monoclinic HfO2 [P21/c], (Ba_{Hf} + W_{Hf}) complex, charge -2, spin 1, about C1 symmetry, nucleus: Hf with 7 O at 1.93 to 2.48 Å, 3.53 Å from the atom with the most spin
functional: DD-PBE0 on HSE06 geometries
Voronoi atomic spin population ρ: 0.018 electrons

Hf0.5Zr0.5O2:(Ca,Ta) in the polar Pca2₁ phase, on 3.12% and 6.25% of cation sites respectively, zero stress, single Zr15Hf14Ta2CaO64 SQS cell, homogeneous polarization switching with polar and spacer layers interchanged
functional: r2SCAN+rVV10
remark: not checked against measurements; another path to the same state is lower
ΔEsw (switching barrier): 93.5 meV per formula unit

gaseous Cu4Ni2(dmae)4(acac)2(OH)2Cl4, from the crystalline phase in P21/c with Z_prim = 2
functional: r2SCAN on an unrelaxed geometry taken from a crystal
energy of the broken-symmetry S = 3 state relative to the broken-symmetry S = 1 state: 1.0 kJ/mol
energy of the broken-symmetry S = 2 state relative to the broken-symmetry S = 1 state: 1.0 kJ/mol
energy of the S = 4 state relative to the broken-symmetry S = 1 state: 5.0 kJ/mol
energy of the broken-symmetry S = 0 state relative to the broken-symmetry S = 1 state: 80.0 kJ/mol
energy of the S = 5 state relative to the broken-symmetry S = 1 state: 287 kJ/mol
energy of the S = 0 state relative to the broken-symmetry S = 1 state: 379 kJ/mol

MoS2 [P63/mmc], polytype 2H, shear plane (10-10), shear direction [-12-10], other σij = 0
functional: r2SCAN+rVV10
remark: past the first instability in r2SCAN+rVV10
gap between the layers (at 17.5% shear strain): 3.082 Å
gap between the layers (at 21% shear strain): 3.063 Å
gap between the layers (at 24.5% shear strain): 3.015 Å

surface reaction SiH(CH3)3* → Si(CH3)3* + H* over Ir(111) at a Me-amd coverage of 2.5 per nm², 1.61 nm² cell, Me-amd: N,N'-dimethylacetamidinate
functional: r2SCAN+rVV10//rev-vdW-DF2
remark: the same calculation in rev-vdW-DF2 missed its lab check on clean surfaces' barriers; the path may rise further; only an estimate, as no saddle converged
transition-state energy relative to the adsorbed reactant: 0.08 eV
ETS relative to the gas-phase reactant: -0.57 eV

amorphous gallium-zinc oxide (2:1 Ga:Zn), Zn atom (with a share of the trapped electrons; neighbours O at 1.95, 1.98 and 2.06 Å; nearest metal Ga at 2.31 Å; 2.45 Å from the defect) at interstitial H (charge -1; as a hydroxyl; nearest metals Zn at 2.2 Å, Zn at 2.5 Å, Ga at 2.5 Å, Ga at 2.7 Å and Ga at 2.7 Å)
functional: r²SCAN
remark: not checked against measurements; a learned potential made the glass; the structure isn't a minimum in HSE06; metals trap two of the electrons; includes a lasting rearrangement of the glass; without the cell's charged background, about 0.2 eV higher per unit of positive charge; with the core hole its sign may differ
initial-state contribution to the Zn 1s binding energy shift from the average over Zn atoms in the defect-free film: 0.19 eV
initial-state zinc 1s core-electron binding energy minus that of the same atom without the defect: 0.15 eV

reaction AlH3(N(CH3)3)* → AlH2(N(CH3)3)* + H* on Al/Co-terminated CoAl(110) precovered with 6.6 CO per nm², periodic surface cell of 0.91 square nanometres
functional: harmonic transition-state theory on RPBE//rev-vdW-DF2
remark: the saddle has no imaginary mode on a rigid slab; may be too fast, as any rise to the separated fragments isn't counted
log10 of the forward rate constant in s⁻¹ at 200 °C: 2.5
log10 of the forward rate constant in s⁻¹ at 300 °C: 4.3
log10 of the forward rate constant in s⁻¹ at 400 °C: 5.5
log10(sr) at 300 °C, with sr the reactive sticking coefficient without blocking by the layer: -2.1

MoSi2 [I4/mmm], cleavage through a sheet of O on Si sites in the (001) plane, C11b structure, 2.44 O per nm² or 1 per 4 primitive cells of the plane, neutral cell, cut between atomic planes 1.33 Å apart, with Si outermost on both sides
functional: r²SCAN
energy per unit area to pull the two half-crystals rigidly apart by 0.25 Å: 0.340 J/m²
energy per unit area to pull the two half-crystals rigidly apart by 0.45 Å: 0.878 J/m²
energy per unit area to pull the two half-crystals rigidly apart by 0.56 Å: 1.205 J/m²
energy per unit area to pull the two half-crystals rigidly apart by 0.65 Å: 1.473 J/m²
energy per unit area to pull the two half-crystals rigidly apart by 0.9 Å: 2.178 J/m²
energy per unit area to pull the two half-crystals rigidly apart by 1.4 Å: 3.218 J/m²

MgO(100) (clean surface), surface Mg atom (bonded to 5 O, and to F of the adsorbate; 0.1 Å above the adsorbate-free surface's top heavy atom; one of 4 alike) beside intact adsorbed MoF6, 0.71 nm⁻² coverage
functional: r2SCAN ΔSCF on r2SCAN+rVV10 geometries
remark: its lab check passed, but had no case like this; a bond of the surface opens
magnesium 2p3/2 core-electron binding energy shift (ΔCEBE) from the same level in the substrate: 0.75 eV
Mg 2p3/2 BE shift from the substrate line (initial-state part only): 0.55 eV
final-state term of ΔEB(Mg 2p3/2) relative to the substrate peak: 0.20 eV

4H-SiC [P63mc], V_C, polytype 4H, cubic (k) C lattice site, charge state q = +2
functional: r2SCAN + T-matrix
remark: not checked against measurements; the defect's scattering is probably a little low; a charged defect's resonance can depend on the cell's size; a lower structure may have been missed; this charge state may not be the stable one
lowest resonant phonon-scattering frequency, sharp or broad, from the scattering phase shifts: 5.0 THz

amorphous SiO2 surface with 4.1 OH nm⁻², etch step (*O)3SiF + HF(g) + NH3(g) → (*O)2SiF2 + *OH + NH3(g) (HF breaking the Si-O back bond, with NH3 as the proton's relay), Si site with initial d(Si–F) = 1.59 Å and d(Si–O) = 1.60, 1.63, 1.63 Å, 1.45 nm² supercell
functional: transition-state theory on HSE06-D3(BJ)//r2SCAN+rVV10
remark: r2SCAN+rVV10 missed its lab check on barriers; one patch of a glass that a learned potential made; one site of one small amorphous model; the products lie above the transition state; the reference surface relaxed to a lower form; the surface is metastable, as it has a lower form
log10 of the first-order rate constant in s⁻¹ for reaction of the adsorbed reactant at 25 °C: 2.9
log10 of the first-order rate constant in s⁻¹ for reaction of the adsorbed reactant at 250 °C: 7.3
log10 of the first-order rate constant in s⁻¹ for reaction of the adsorbed reactant at 600 °C: 9.7

non-crystalline In2O3, O atom (bonded to 3 In; 3.00 Å from the defect) at an O vacancy holding two H (charge 0; as two H on metals; the missing O was bonded to 4 In; nearest metals In at 2.1 Å, In at 2.2 Å, In at 2.4 Å, In at 2.9 Å and In at 3.9 Å)
functional: r²SCAN
remark: such values missed their lab check; a learned potential made the glass
¹⁷O quadrupolar coupling constant C_Q: 3.86 MHz
electric field gradient asymmetry parameter: 0.50

gaseous GeF4(OMe2), name: (dimethyl ether)tetrafluorogermanium
functional: binary-encounter-Bethe (BEB) theory on G0W0 levels//ωB97X-D3(BJ)
remark: this method missed its lab check
peak value of the total electron ionisation cross-section Q_ion: 14.3 Å²

O interstitial near the m-HfO2(001)/a-SiO2 interface, 2.3 Å into the monoclinic HfO2 from interface 2, bonded to 3 Hf at charge 0, bonded to 3 Hf at charge -2, Fermi level at the VBM of monoclinic HfO2, against O2 molecules
functional: r²SCAN
remark: one site in one model; the defect moves or rebonds away from this site; its depth differs with its charge; not checked against measurements
E^f (q = -2): 3.47 eV

baddeleyite (ZrO2), (F_{O} + Sr_{Zr}) complex, charge 0, spin 1/2, on the O site with 3 Zr at a mean 2.09 Å, about C1 symmetry, nucleus: Sr with 1 F at 2.30 Å and 6 O at 2.32 to 2.48 Å, part of the defect, 2.38 Å from the atom with the most spin
functional: HSE
remark: this charge is never the stable one
f-orbital spin population in the atom's PAW sphere: 0.002 electrons

bare Co(0001) surface, reaction NMe2* + H* → HNMe2 (ligand's removal by adsorbed hydrogen; following HNMe2 → NMe2* + H*), 0.84 nm² simulation cell
functional: r2SCAN+rVV10
zero-point correction to the activation barrier: -0.02 eV
ZPE correction to the reaction energy, with separated products as the final state: 0.14 eV

the reaction Ru(tmm)(CO)3(g) + 4 H2O(g) → Ru(s) + 7 CO(g) + 7 H2(g), tmm: trimethylenemethane
functional: rev-vdW-DF2
remark: this method missed its lab check, putting depositions too far uphill
reaction energy (electronic): 8.99 eV
reaction free energy at 200 °C with each gas at 1 bar: 1.59 eV
reaction free energy at 300 °C with each gas at 1 bar: 0.39 eV
reaction free energy at 400 °C with each gas at 1 bar: -0.82 eV

amorphous gallium-zinc oxide (1:5 Ga:Zn), O atom (bonded to 2 Ga and 2 Zn at 1.84 to 2.48 Å), defect-free, melt-quenched sample 3
functional: LAK on r2SCAN geometries
remark: such values missed their lab check; a learned potential made the glass; the sign means little, as η is near 1
¹⁷O quadrupolar coupling constant C_Q: 3.69 MHz

InGaZnO4 in a low-density amorphous state at 5.24 g/cm³, Zn atom (neighbours O at 1.94, 1.95, 1.96 and 2.07 Å; nearest metal Ga at 2.63 Å; 4.95 Å from the defect) at an O vacancy holding one H (charge 0; as H on metal; the missing O was bonded to 2 In and 1 Ga; nearest metals Ga at 2.0 Å, In at 2.3 Å, In at 2.9 Å, Ga at 3.0 Å and In at 3.5 Å)
functional: HSE06 on r2SCAN geometries
remark: a learned potential made the glass; it may ionize in a larger cell; this form is never the stable one in HSE06
l = 0 component of the spin population in the atom's PAW augmentation sphere: 0.007 electrons
l = 1 projected spin population in the atom's PAW augmentation sphere: 0.005 electrons
d contribution to the atomic spin moment inside the PAW sphere: 0.009 electrons

Ga7AlAs8 [F-43m], Pt on Ga's site, an ordered alloy, on the 4a site with 4 As neighbours at a mean 2.46 Å
functional: HSE
shortest Pt–As bond length, q = -2: 2.41 Å
off-center displacement of Pt (charge state -2): 0.11 Å

interstitial Al in amorphous GeSe, charge state +1, averaged over cells
functional: r²SCAN
remark: a learned potential made the glass
Bader charge of Al at the highest-energy point of the migration path: 2.04 e
N↑ − N↓ at the saddle point of migration: 0.0 μB
nearest-neighbor distance of Al at the transition state of migration: 2.32 Å
strain energy of the glass at the transition state of migration: 2.55 eV

gas-phase ion-pair formation e⁻ + MgCp(tBu) → Mg(tBu)⁺ + Cp⁻ + e⁻
functional: PBE0-D3(BJ)//ωB97X-D3(BJ)
remark: not checked against measurements
thermochemical threshold Eth(0 K): 7.95 eV

amorphous indium-gallium oxide (2:1 In:Ga), O atom (bonded to 2 In and 1 Ga; 3.84 Å from the defect) at an O vacancy (charge 0; the missing O was bonded to 4 In; nearest metals In at 1.8 Å, In at 1.9 Å, In at 2.4 Å, In at 2.5 Å and Ga at 3.5 Å)
functional: LAK on r2SCAN geometries
remark: such values missed their lab check; a learned potential made the glass
¹⁷O quadrupolar coupling constant C_Q: 4.21 MHz

hexagonal GaN, (Sc_{Ga} + F_{i}) complex, charge 0, spin 1/2, about Cs symmetry, nucleus: Sc with 1 F at 1.94 Å and 4 N at 2.04 to 2.46 Å, part of the defect, 3.12 Å from the atom with the most spin
functional: r2SCAN on HSE06 geometries
remark: transition-metal guests' couplings missed their lab check; this charge is never the stable one
isotropic ⁴⁵Sc hyperfine coupling constant A_iso: -9.34 MHz
⁴⁵Sc dipolar hyperfine coupling constant T (A∥ = a_iso + 2T): 0.60 MHz